DFT results

| crystal | symmetry | case | functional | remark | result | observed |
|---|---|---|---|---|---|---|
| CsLaCd2Te2S2 | R-3m | (11-20) surface plane | r2SCAN+rVV10 | - | surface energy σ 0.45 J/m2 | - |
| tungsten dioxide | Pmn2_1 | - | HSE | - | formation energy per atom -1.83 eV atom⁻¹ | WO2 (P21/c): formation enthalpy -138.8 kcal/mol |
| InTi5N4 | P-3m1 | - | r²SCAN | the magnetic order is undecided | highest magnetic moment on any atom 0.20 Bohr magnetons; μ_0M_s 0.00 T; abs(P(E_F)) 0.00 %; energy change from FM to the most stable non-FM ordering -1.1 meV per magnetic atom | - |
| Sr2WO5 | Pnma | - | r2SCANh | - | magnetic moment 0.00 μ_B/atom | - |
| Rb2Co2PtTe6 | P-31m | - | r²SCAN | - | magnetic moment 0.00 μ_B/atom | - |
| KBaYMoO6 | F-43m | - | HSE | - | computed VBM–CBM gap 3.17 eV | - |
| GeSe | Cmc21 | wavelength: 2000 | HSE06 with independent particles, at 2000 nm | - | HSE06 refractive index at 2000 nm (for photon energies below the direct gap) 4.59; Δn at 2000 nm (HSE06 bands, for hν < direct E_g) 0.882 | - |
| Cs2SnI2Cl4 | I4/mmm | - | HSEsol | - | formation energy per atom -1.44 eV atom⁻¹ | - |